Simulation summary

## Zr_Cu at the (101)[010] symmetric tilt grain boundary in θ-CuAl2, solute coverage of one atom per 0.92 nm²
r2SCAN meta-GGA results
remark: not checked against measurements; a lower structure of the clean boundary exists; a lower, rearranged form isn't counted; may depend strongly on the coverage
Rice-Wang change in the work of separation per solute atom (negative if embrittling) (solute at its most stable site on either fracture surface): -0.50 eV
change in the work of separation per area (solute at its most stable site on either fracture surface): -0.09 J/m²
free-surface segregation energy from a substitutional site in bulk CuAl2 (negative if bound) (solute at its most stable site on either fracture surface): -1.72 eV

## Co at the coincidence interface of Ir(111) with bcc Ta(110), one solute atom per 0.77 nm², with Ta strained 0.8% and -1.3% to fit a 6:5 surface-cell match at 19.5° rotation
RPBE results
remark: the same calculation in r2SCAN missed its lab check; an idealized interface, with no sites tried inside the Ta; the conductor would break within itself first
Rice-Wang change in the work of separation per solute atom (negative if embrittling) (solute on the Ta fracture surface): 0.04 eV

## solute Ni at the coherent Rh(111)/Ru(0001) heterointerface, one solute atom per 0.75 nm², with Ru strained -0.6% and -0.6% to fit a 1:1 surface-cell match at 0° rotation
r2SCAN meta-GGA results
remark: this method missed its lab check; an idealized interface, with no sites tried inside the Ru; the host has moments that may be an artifact; the conductor would break within itself first
Rice-Wang change in the work of separation per solute atom (negative if embrittling) (solute on the Ru fracture surface): 0.55 eV
change in the work of separation per area (solute on the Ru fracture surface): 0.12 J/m²

## O at the coincidence interface of Cu(111) with W(110), one solute atom per 1.11 nm², matched at 10:8 surface cells, rotated by 5.3°, W strained by -0.3% and -2.3%
r2SCAN meta-GGA results
remark: this method missed its lab check; an idealized interface, with no sites tried inside the W; the conductor would break within itself first
Rice-Wang change in the work of separation per solute atom (negative if embrittling) (solute on the W fracture surface): -2.80 eV
change in the work of separation per area (solute on the W fracture surface): -0.41 J/m²

## C at the coincidence interface of Ru(0001) with two sheets of graphene, one solute atom per 0.82 nm², matched at 13:16 surface cells, rotated by 13.9°, graphene strained by -1% and -1%
r2SCAN+rVV10 results
remark: the same calculation in r2SCAN missed its lab check; an idealized interface, with no sites tried inside the graphene
Rice-Wang change in the work of separation per solute atom (negative if embrittling) (solute on the graphene fracture surface): 5.10 eV

## Nb-doped Σ3 (112)[1-10] symmetric tilt grain boundary of fcc Rh, solute coverage of one atom per 0.71 nm²
RPBE results
remark: only its sign in r2SCAN was checked against measurements
Rice-Wang change in the work of separation per solute atom (negative if embrittling) (solute left where the cleavage finds it): 0.11 eV

## Bi at a Σ = 13 (431)[-111] symmetric tilt GB in body-centred cubic Mo, solute coverage of one atom per 1.01 nm²
RPBE results
remark: only its sign in r2SCAN was checked against measurements
Rice-Wang change in the work of separation per solute atom (negative if embrittling) (solute at its most stable site on either fracture surface): -3.16 eV

## Mo substituting for Rh at the Σ3 (111)[1-10] symmetric tilt grain boundary in RhAl with the CsCl structure, solute coverage of one atom per 0.61 nm²
r2SCAN meta-GGA results
remark: not checked against measurements; the fracture surfaces are metastable
Rice-Wang change in the work of separation per solute atom (negative if embrittling) (solute at its most stable site on either fracture surface): 0.68 eV
change in the work of separation per area (solute at its most stable site on either fracture surface): 0.18 J/m²
free-surface segregation energy from a substitutional site in bulk RhAl (negative if bound) (solute at its most stable site on either fracture surface): 0.07 eV

## Mo_W substitutional defect at the coincidence-site interface of tetragonal-phase WSi2(110) and Ti-terminated TiN(111), 1 solute per 0.71 nm², 4:9 surface unit cell match, twist angle 0.2°, TiN strain 1.2% and 0.4%
RPBE results
remark: the same calculation in r2SCAN missed its lab check; an idealized interface, with no sites tried inside the TiN; the conductor would break within itself first
Rice-Wang change in the work of separation per solute atom (negative if embrittling) (solute on the WSi2 fracture surface): -0.10 eV

## N on an interstitial site of the Al-terminated θ-CuAl2(001) / Ta-terminated WC-type TaN(0001) coincidence interface, 1 solute per 1.08 nm², 3:15 surface unit cell match, twist angle 15°, TaN strain 0.1% and -3.7%
RPBE results
remark: the same calculation in r2SCAN missed its lab check; an idealized interface, with no sites tried inside the TaN; the conductor would break within itself first; the fracture surfaces are metastable
Rice-Wang change in the work of separation per solute atom (negative if embrittling) (solute on the CuAl2 fracture surface): -0.02 eV

## Cu dopant at the coincidence-site-lattice interface between Rh(111) and two stacked graphene sheets, one solute atom per 0.81 nm², matched at 13:16 surface cells, rotated by 13.9°, graphene strained by -1.6% and -1.6%
rev-vdW-DF2 results
remark: the same calculation in r2SCAN missed its lab check; an idealized interface, with no sites tried inside the graphene
Rice-Wang change in the work of separation per solute atom (negative if embrittling) (solute on the graphene fracture surface): 3.22 eV

## Au-doped Σ3 (111)[1-10] symmetric tilt grain boundary of fcc Cu, solute coverage of one atom per 0.66 nm²
DFT (PBEsol) results
remark: only its sign in r2SCAN was checked against measurements
Rice-Wang change in the work of separation per solute atom (negative if embrittling) (solute at its most stable site on either fracture surface): -0.58 eV

## S segregated at the Σ5 (310)[001] symmetric tilt grain boundary in bcc W, solute coverage of one atom per 0.79 nm²
RPBE results
remark: only its sign in r2SCAN was checked against measurements
Rice-Wang change in the work of separation per solute atom (negative if embrittling) (solute at its most stable site on either fracture surface): -3.13 eV

## S on the Si site at the tetragonal MoSi2(110)/Ru(0001) coincidence interface, one solute atom per 1.24 nm², with Ru strained 1.6% and 1.3% to fit a 7:19 surface-cell match at 4.2° rotation
DFT (PBEsol) results
remark: the same calculation in r2SCAN missed its lab check; an idealized interface, with no sites tried inside the Ru; the conductor would break within itself first
Rice-Wang change in the work of separation per solute atom (negative if embrittling) (solute on the Ru fracture surface): -1.65 eV

## Cl substituted for Si at the coincidence heterointerface between (110)-oriented tetragonal MoSi2 and (110)-oriented bcc Ta, one solute atom per 1.06 nm², with Ta strained 1.4% and -3.1% to fit a 3:7 surface-cell match at 24.7° rotation
RPBE results
remark: the same calculation in r2SCAN missed its lab check; an idealized interface, with no sites tried inside the Ta; the conductor would break within itself first
Rice-Wang change in the work of separation per solute atom (negative if embrittling) (solute on the Ta fracture surface): -4.47 eV

## Al at the Rh(111)/TiN(001) coincidence interface, 1 solute per 1.00 nm², 16:11 surface unit cell match, twist angle 4.3°, TiN strain 2.4% and -0.8%
DFT (PBEsol) results
remark: the same calculation in r2SCAN missed its lab check; an idealized interface, with no sites tried inside the TiN
Rice-Wang change in the work of separation per solute atom (negative if embrittling) (solute on the Rh fracture surface): -0.20 eV

## Ta substitution for W at the (103)[010] symmetric tilt GB in C11b-type WSi2, solute coverage of one atom per 1.00 nm²
DFT (PBEsol) results
remark: not checked against measurements
Rice-Wang change in the work of separation per solute atom (negative if embrittling) (solute at its most stable site on either fracture surface): -0.24 eV

## Ag_Cu substitutional defect at the coincidence interface of θ-CuAl2(001) terminated by Al and two graphene layers, one solute atom per 1.08 nm², matched at 3:20 surface cells, rotated by 15°, graphene strained by 3.5% and -0.4%
RPBE+D4 results
remark: the same calculation in r2SCAN missed its lab check; an idealized interface, with no sites tried inside the graphene; its dispersion energy is unsure; its electronic state is unsure
Rice-Wang change in the work of separation per solute atom (negative if embrittling) (solute on the CuAl2 fracture surface): 0.11 eV

## Y solute at the (10-11)[1-210] symmetrical tilt grain boundary in hcp Ru, solute coverage of one atom per 0.66 nm²
r2SCAN meta-GGA results
remark: only its sign was checked against measurements
Rice-Wang change in the work of separation per solute atom (negative if embrittling) (solute at its most stable site on either fracture surface): -2.87 eV
change in the work of separation per area (solute at its most stable site on either fracture surface): -0.70 J/m²

## C54 TiSi2 with Co substituted on Ti sites at the (101) twin boundary, A = 0.80 nm² per solute, unit cell set with c > b > a
r2SCAN meta-GGA results
remark: not checked against measurements; the host has moments that may be an artifact
Rice-Wang change in the work of separation per solute atom (negative if embrittling) (solute at its most stable site on either fracture surface): -1.52 eV
change in the work of separation per area (solute at its most stable site on either fracture surface): -0.30 J/m²
free-surface segregation energy from a substitutional site in bulk TiSi2 (negative if bound) (solute at its most stable site on either fracture surface): -1.66 eV

## Au at the Mo(110)/TiN(001) coincidence interface, 1 solute per 0.84 nm², 12:10 surface unit cell match, twist angle 26.2°, TiN strain -1.9% and -4.1%
DFT (PBEsol) results
remark: the same calculation in r2SCAN missed its lab check; an idealized interface, with no sites tried inside the TiN; the fracture surfaces are metastable
Rice-Wang change in the work of separation per solute atom (negative if embrittling) (solute on the Mo fracture surface): -1.20 eV

## Co substituting for Al at the coincidence interface of RuAl(110) with N-terminated TiN(111), one solute atom per 1.64 nm², matched at 13:21 surface cells, rotated by 11.3°, TiN strained by 1.7% and -1.2%
RPBE results
remark: the same calculation in r2SCAN missed its lab check; an idealized interface, with no sites tried inside the TiN
Rice-Wang change in the work of separation per solute atom (negative if embrittling) (solute on the RuAl fracture surface): 0.12 eV

## Σ5 (210)[001] symmetric tilt coincidence-site-lattice boundary in CsCl-type NiAl with Ru occupying the Al site, solute coverage of one atom per 0.73 nm²
RPBE results
remark: not checked against measurements
Rice-Wang change in the work of separation per solute atom (negative if embrittling) (solute left where the cleavage finds it): 1.38 eV

## Ti at the Ir(111)‖3C-SiC(111) coincidence interface, SiC being Si-terminated, 1 solute per 0.77 nm², 4:3 surface unit cell match, twist angle 30°, SiC strain 1.9% and 1.9%
r2SCAN meta-GGA results
remark: this method missed its lab check; an idealized interface, with no sites tried inside the SiC; the conductor would break within itself first
Rice-Wang change in the work of separation per solute atom (negative if embrittling) (solute on the Ir fracture surface): -0.33 eV
change in the work of separation per area (solute on the Ir fracture surface): -0.07 J/m²